Calculated properties

SiGe₂N₄ (Imma) by TPSS (remark: doubtful: it includes the strain energy of another functional's geometry) -> Si₃N₄–Ge₃N₄ mixing energy (Fd-3m endmembers as reference) 2.971 meV atom⁻¹